First-principles data

According to ωB97M(2)//PBE0-D3(BJ), the gas-phase reaction BMe2(NMe2) → BHMe2 + MeN=CH2 (remark: not checked against measurements) has a 298 K reaction enthalpy of 230.2 kJ/mol.
According to CCSD(T)//PBE0-D3(BJ), the gas-phase reaction WO2Br2 + NH3 → WO2Br(NH2) + HBr (remark: not checked against measurements) has a 298 K reaction enthalpy of 38.2 kJ/mol.
At the ωB97M-V//ωB97X-D3(BJ) level, the gas-phase oxygen transfer VOCl3 + CO → VCl3 + CO2 (remark: this method missed its lab check on transition metals' reaction enthalpies) shows a ΔH_r(T = 298 K) of -54.0 kJ/mol, a reaction Gibbs free energy (T = 100 °C, p = 1 bar) of -59.4 kJ/mol, a reaction Gibbs free energy (T = 200 °C, p = 1 bar) of -60.2 kJ/mol, a reaction Gibbs free energy (T = 300 °C, p = 1 bar) of -60.8 kJ/mol and a reaction Gibbs free energy (T = 400 °C, p = 1 bar) of -61.3 kJ/mol.
At the PBE0-D3(BJ) level, the gas-phase reaction ZnH(NiPr2) → Zn + HNiPr2 (remark: not checked against measurements) shows a 298 K reaction enthalpy of 3.0 kJ/mol and a ΔS_rxn at 298 K and 1 bar of 118 J/(mol K).
According to PBE0-D3(BJ), the gas-phase reaction Ti(NMe2)3(OtBu) → Ti(NMe2)3(OH) + Me2C=CH2 (remark: not checked against measurements) has a 298 K reaction enthalpy of 81.1 kJ/mol and a ΔS_rxn at 298 K and 1 bar of 188 J/(mol K).
According to PBE0-D3(BJ)//ωB97X-D3(BJ), the gas-phase formation of Pt(CH2CHCH2)(CH3O) and CH3CHCH2 from Pt(CH2CHCH2)2 and CH3OH by protonolysis (remark: the same calculation in ωB97M-V missed its lab check on transition metals' reaction enthalpies) has a ΔH_r(T = 298 K) of 72.4 kJ/mol.
At the ωB97M-V//PBE0-D3(BJ) level, the gas-phase reaction Mn(iPr-amd)2 + NH3 → Mn(NH2)(iPr-amd) + HiPr-amd (iPr-amd: N,N'-diisopropylacetamidinato) (remark: not checked against measurements) shows a 298 K reaction enthalpy of 93.8 kJ/mol, a ΔG (298 K, 1 bar) of 77 kJ/mol, a ΔG (500 K, 1 bar) of 64 kJ/mol and a ΔG (700 K, 1 bar) of 49 kJ/mol.
According to ωB97M-V//ωB97X-D3(BJ), the gas-phase protolysis CoCp2 + HI → CoCpI + CpH (remark: this method missed its lab check on transition metals' reaction enthalpies) has a ΔH_r(T = 298 K) of -25.3 kJ/mol, a reaction Gibbs free energy (T = 100 °C, p = 1 bar) of -44.7 kJ/mol, a reaction Gibbs free energy (T = 200 °C, p = 1 bar) of -49.4 kJ/mol, a reaction Gibbs free energy (T = 300 °C, p = 1 bar) of -53.7 kJ/mol and a reaction Gibbs free energy (T = 400 °C, p = 1 bar) of -57.9 kJ/mol.